Computed values

sapphire (Al2O3), H–Ge complex (H_{i}–Ge_{Al}), charge +1, spin 1/2, about C1 symmetry, nucleus: O with 1 H at 0.99 Å and 3 Al at 1.90 to 2.08 Å, 2.45 Å from the atom with the most spin; r²SCAN on HSE06 geometries (remark: this charge is never the stable one); quadrupole coupling eQVzz/h of ¹⁷O -4.96 MHz; net spin on the atom (in its Voronoi cell) 0.044 electrons
bare Cu(111), reaction Ru(EtCp)2 → C14H17Ru* + H* (by C-H scission; Ru(EtCp)2 = bis(ethylcyclopentadienyl)ruthenium) at a full inhibitor layer of hexanethiol (bound by HexSH → C6H13S* + ½ H2; 6.1 per nm²), less one molecule per cell,, 1.48 nm² cell, gas at 10 Pa; transition-state theory on optB88-vdW//r²SCAN+rVV10 (remark: not checked against measurements; a higher saddle may lie on the way; an unconfirmed saddle; the inhibitors move aside, over an unknown barrier; with estimated vibrations); Arrhenius activation energy of the reaction from the adsorbed state (250 °C) 2.93 eV; log10 of the rate constant of the reaction from the adsorbed state in s⁻¹ (250 °C) -14.3; log10 of the reverse rate constant in s⁻¹ (250 °C) 10.9; log10 of the reaction probability per collision (250 °C) -25.4